r²SCAN+rVV10 run on InGeTe (R-3m) finished: shear modulus = 19 GPa, Young's modulus = 46 GPa
r2SCAN run on BaBeGeO4 (Pna2_1) finished: energy of formation = -2.6 eV/atom
HSEsol run on Ba3AgCdS3F3 (C222) finished: calculated least direct gap = 3.05 eV, density = 5.44 g/cm³, energy above competing phases = 19 meV/atom
r2SCAN run on MnTi3O6 (I41/amd) finished: volume = 12 Å³/atom
r2SCAN run on HfMoB4 (Immm) finished: volume = 9 Å³/atom
r²SCAN+U+rVV10 run on Ni2MnRe2TeO14 (P-31c) (remark: the magnetic order is undecided) finished: largest atomic moment = 2.56 μB, magnetisation = 0.05 T, lead of parallel spins over the best other order = -1.5 meV per magnetic atom
r2SCAN run on CaMg34B70 (P6/m) finished: volume = 10 Å³/atom
r2SCAN run on Gd2V2O2Se3 (R-3m) finished: volume = 18 Å³/atom